DFT results

| Crystal | System | Theory | Remark | Reaction energy for initial slab + free projectile → relaxed slab + outgoing species at rest [eV] |
|---|---|---|---|---|
| Cl-Si(100)(2×1) with one Si-Cl bond on each dimer atom | one impact of a neutral 75 eV Ar atom, θ = 0°, impact point 0.1 Å from the topmost atom, Cl, trajectory 0.10 Å from Cl sitting 1.9 Å above the top and 0.67 Å from top-level Si, T = 0 K | RPBE on r2SCAN geometries | not checked against measurements; the slab is thin for this impact; not converged with the k-mesh; a longer run might end differently; one trajectory, not a mean | 16.06 |